Simulation summary

With r2SCAN meta-GGA, we obtain for Cr3Ga in contact with ZnS(001) an areal energy density of the interface of 1.58 J m-2.

Calculations on Dy in contact with 4H-SiC(000-1) with r2SCAN meta-GGA yield an areal energy density of the interface of 0.74 J m-2.

With r2SCAN meta-GGA, we obtain for ReSi in contact with Si(100), with Mg segregated at the interface an areal energy density of the interface of 1.35 J m-2.

Calculations on TiSi2 on Si(001), with segregated W with r2SCAN meta-GGA yield an areal energy density of the interface of 1.37 J m-2.

Calculations on NbNi3 on InGaP2(001) with r2SCAN meta-GGA yield an areal energy density of the interface of 0.32 J m-2.

With r2SCAN meta-GGA, we obtain for Zr5Si3 in contact with Si(111), with Zn segregated at the interface an areal energy density of the interface of 0.95 J m-2.

With r2SCAN meta-GGA, we obtain for Y2In in contact with InGaP2(001) an areal energy density of the interface of -1.79 J m-2.

Calculations on IrSi on Si(001), with segregated Ge with r2SCAN meta-GGA yield an areal energy density of the interface of 1.25 J m-2.